Simulation summary

Crystal & Space group & Case & Method & Remark & Result \\
\hline
Ba2PdCuP2 & Amm2 & - & SOGGA & doubtful & near-Fermi-level density of states (DOS, window half-width ≈ 0.4 eV) 0.338 states/eV per atom \\
La3Y2LuSb3P3 & Cm & - & r2SCAN & - & near-Fermi-level density of states (DOS, window half-width ≈ 0.4 eV) 0.141 states/eV per atom \\
HgMnSeTe & P3m1 & - & PBEsol & not the ground state & near-Fermi-level density of states (DOS, window half-width ≈ 0.4 eV) 0.274 states/eV per atom; spin polarization P close to the Fermi level -69.06 %; highest spin magnetic moment among all atomic sites 4.346 μB \\
Nb3V3C2N4 & P3m1 & - & HSE06 & - & near-Fermi-level density of states (DOS, window half-width ≈ 0.4 eV) 0.360 states/eV per atom \\
Ga6N2P2SbAs & P1 & - & HSE06 & - & near-Fermi-level density of states (DOS, window half-width ≈ 0.4 eV) 0.026 states/eV per atom \\
MnRh2In & R-3m & - & WC & - & near-Fermi-level density of states (DOS, window half-width ≈ 0.4 eV) 0.555 states/eV per atom; highest spin magnetic moment among all atomic sites 3.764 μB \\
TiTa2W & C2 & - & r2SCAN & - & near-Fermi-level density of states (DOS, window half-width ≈ 0.4 eV) 1.042 states/eV per atom; maximum zone-centre phonon frequency ω_max of the modelled cell 255.9 cm-1; alloy formation enthalpy from the Immm parent compounds TiW3 and TiTa3 -41.60 meV per atom \\
LiAu & P4/nmm & 4 + 4 superlattice & HSE06 & - & near-Fermi-level density of states (DOS, window half-width ≈ 0.4 eV) 0.275 states/eV per atom \\
AlW2Ti & Imm2 & - & vdW-DF & - & near-Fermi-level density of states (DOS, window half-width ≈ 0.4 eV) 0.709 states/eV per atom \\
Hf6MoWCo4 & I4/mmm & - & r2SCAN & - & near-Fermi-level density of states (DOS, window half-width ≈ 0.4 eV) 0.801 states/eV per atom \\
Mg5TiAl2 & C222 & - & PBEsol+SOC & - & near-Fermi-level density of states (DOS, window half-width ≈ 0.4 eV) 0.691 states/eV per atom; highest spin magnetic moment among all atomic sites 0.690 μB; max. abs. orbital moment on a single atom 0.013 μB \\
MgMn2Au2Sn & Imm2 & - & r²SCAN+rVV10 & not the ground state & near-Fermi-level density of states (DOS, window half-width ≈ 0.4 eV) 0.458 states/eV per atom; spin polarization P close to the Fermi level -39.14 %; highest spin magnetic moment among all atomic sites 4.136 μB \\
Ca2Pt3Au3Al4 & Cmmm & - & LDA & doubtful & near-Fermi-level density of states (DOS, window half-width ≈ 0.4 eV) 0.454 states/eV per atom \\
CaRhSn & P4/nmm & - & PBEsol & - & near-Fermi-level density of states (DOS, window half-width ≈ 0.4 eV) 0.636 states/eV per atom; maximum zone-centre phonon frequency ω_max of the modelled cell 211.7 cm-1 \\
NiW3B4 & Cm & - & r2SCAN & - & near-Fermi-level density of states (DOS, window half-width ≈ 0.4 eV) 0.346 states/eV per atom; maximum zone-centre phonon frequency ω_max of the modelled cell 758.2 cm-1 \\
Sc8In & I4/mmm & - & HSE06 & - & near-Fermi-level density of states (DOS, window half-width ≈ 0.4 eV) 1.206 states/eV per atom \\